formula & system & functional & remark & jump distance [Å] & largest shift in position of a glass atom from before to after the hop [Å] & energy barrier for that single jump from its higher-energy side at coarser settings [eV] & activation energy for that single hop out of the deeper well (coarser computational settings) [eV] \\
\hline
low-density non-crystalline SiO₂ & one triplet O2 molecule, at the critical doorway of a single cell, a ring made of 8 Si and 8 O, centred 2.37 Å from the nearest atom in the unperturbed glass structure, O–O closest approach of 2.59 Å & r2SCAN+rVV10 & the glass is a bond-switching model; the search can miss sites where the gas takes an electron or reacts & 4.5 & 0.2 & 0.23 & 0.52 \\